First-principles data

r2SCAN+rVV10 predicts that the reaction OH* + Hacac → acac* + H2O (Hacac = acetylacetone (enol)) on amorphous TiO<sub>2</sub> surface with an OH density of 4.1 nm⁻² (slab cell with a surface area of 1.46 nm²) (remark: one patch of a glass that a learned potential made) has a d_Ti-O (new bond, product state) of 1.98 Å.
RPBE gives carbon interstitial migration in theta-tantalum nitride (path: the lowest for long-range travel) (remark: a doubtful electronic state; not checked against measurements) a migration energy barrier of 2.66 eV.
LAK on r2SCAN geometries predicts that an O atom (bonded to 4 In; 3.92 Å from the defect) at interstitial H (charge -1; as H on metal; nearest metals In at 1.8 Å, In at 1.8 Å, In at 3.2 Å, In at 3.3 Å and In at 3.5 Å) in non-crystalline In–Ga–Zn oxide with [In]:[Ga]:[Zn] = 10:1:1 (remark: such values missed their lab check; a learned potential made the glass; usually not the lowest form at this charge; includes a lasting rearrangement of the glass) has a ¹⁷O NMR quadrupolar coupling parameter C_Q of 2.87 MHz.
r2SCAN+rVV10 predicts that the noncentrosymmetric orthorhombic Pca2₁ polymorph of HfO<sub>2</sub> (in-plane cell vectors of the polar phase's (111) plane scaled by 0% biaxial strain, own orientation of lowest energy) (remark: not checked against measurements) has a shortest edge length of the pseudo-cubic unit cell of 5.018 Å, a length of the middle pseudocubic axis of 5.043 Å and a pseudocubic long-axis length of 5.231 Å.
RPBE//rev-vdW-DF2 predicts that C<sub>2</sub>H<sub>5</sub> on W(110) (lateral cell area: 1.14 nm²) has an adlayer formation energy per adsorbate at 8.8/nm², with gaseous CH<sub>4</sub> and H<sub>2</sub> as reference states of 2.41 eV.
LDA predicts that Ta,N-codoped polar orthorhombic Hf<sub>0.5</sub>Zr<sub>0.5</sub>O<sub>2</sub> (Pca2₁) with Ta on 6.25% of cation sites and N on 3.12% of anion sites (at zero stress, one Hf<sub>15</sub>Zr<sub>15</sub>Ta<sub>2</sub>O<sub>62</sub>N<sub>2</sub> SQS realization, spatially uniform switching, roles of polar and spacer layers exchanged) (remark: not checked against measurements) has an energy of the polarization-reversed state with respect to the starting state, for a fixed dopant arrangement of 17.3 meV per formula unit and a P<sub>s</sub> = ΔP/2 along the c axis of 57.2 μC/cm2.
r2SCAN gives a Zn atom (bonded to 4 O; 3.31 Å from the defect) at an O vacancy (charge 0; the missing O was bonded to 2 Ga and 2 Zn; nearest metals Ga at 1.4 Å, Ga at 1.6 Å, Zn at 2.1 Å, Zn at 2.5 Å and Zn at 3.3 Å) in non-crystalline In–Ga–Zn oxide with [In]:[Ga]:[Zn] = 1:3:6 (remark: such values missed their lab check; a learned potential made the glass) a zinc-67 quadrupolar coupling C_Q of -17.0 MHz and a quadrupolar asymmetry parameter η<sub>Q</sub> of 0.75.
B2GP-PLYP-D3(BJ)//ωB97X-D3(BJ) gives the gas-phase dissociative electron attachment e⁻ + SiMe2Ph → SiMePh + CH3⁻ (remark: not checked against measurements) a thermodynamic threshold energy at 0 K of 2.66 eV.
r2SCAN-D4/SMD//B3LYP-D4 with 12 explicit outer waters predicts that the aqueous equilibrium [Si(C2H3O2)(OH)4]⁻ + C2H4O2 ⇌ [Si(C2H3O2)2(OH)3]⁻ + H2O (ligand, in any protonation state: acetate) (remark: not checked against measurements, and ωB97M-V/SMD's mean absolute error on binding constants is 1.8 log units) has a logarithm of the equilibrium constant (log_10 K) at 25 °C of 1.3.
transition-state theory on HSE06-D3(BJ)//r2SCAN+rVV10 predicts that the reaction BuSH → SBu* + H* (by S-H scission, opening one of the surface's Si-Si bonds; BuSH = butanethiol) on (OH + H)/Si(100)-(2×1) (1 OH and 1 H per dimer, all OH on the same side of the row) (supercell area 1.18 nm², p<sub>gas</sub> = 10 Pa) (remark: r2SCAN+rVV10 missed its lab check on sticking probabilities; with estimated vibrations) has a log k (base 10, k in s⁻¹) for the surface reaction from the adsorbed state at 250 °C of -3.3.
ωB97M-V//ωB97X-D3(BJ) predicts that the oxidative addition reaction RhCl(PF₃) + CH₃CH₂I → Rh(C₂H₅)ClI(PF₃) in the gas phase (remark: this method missed its lab check on transition metals' reaction enthalpies) has a heat of reaction ΔH at 298 K of -168.2 kJ/mol, a ΔG of reaction at 100 °C and 1 bar of -97.8 kJ/mol, a ΔG of reaction at 200 °C and 1 bar of -78.5 kJ/mol, a ΔG of reaction at 300 °C and 1 bar of -59.4 kJ/mol and a ΔG of reaction at 400 °C and 1 bar of -40.4 kJ/mol.
rev-vdW-DF2//r2SCAN+rVV10 gives the reaction [C4H9S]* + Ru(tmm)(CO)3 → [C4H9S]Ru(tmm)(CO)2* + CO (Ru(tmm)(CO)3 = tricarbonyl(trimethylenemethane)ruthenium) at a full inhibitor layer of butanethiol (bound by BuSH + OH* → C4H9S* + H2O; 5.2 per nm²), less one molecule per cell, on amorphous InGaZnO<sub>4</sub> surface with an OH density of 6.9 nm⁻² (slab cell with a surface area of 1.16 nm²) (remark: not checked against measurements; one patch of a glass that a learned potential made; the slab has a lower form) a reaction energy with the products still adsorbed, referenced to the separated reactants of 1.63 eV.